When Co2PtSiO4 (space group Fmm2) is calculated with PBEsol (remark: doubtful: it relaxed to a cell whose proportions differ from the given one's by over 8%), the magnetization M is 0.74 μB/atom.